Calculations on Pb$_2$STe [C2/m, No. 12] with PBEsol (remark: doubtful: it relaxed to a cell whose proportions differ from the given one's by over 8%) yield a relative energy E$_{rel}$ (reference: I41/amd ordering) of -37.30 meV atom⁻¹.